Simulation summary

Br6Fr2Pu [No. 225] by r2SCAN+U -> mean Bader basin volume (Fr) 44.9 Å³, mean Bader basin volume (Pu) 19.0 Å³, mean Bader basin volume (Br) 41.3 Å³
ScGa2Al3 [C2/c] by r²SCAN -> resistivity times mean free path along worst axis 14.5 ×10⁻¹⁶ Ω m²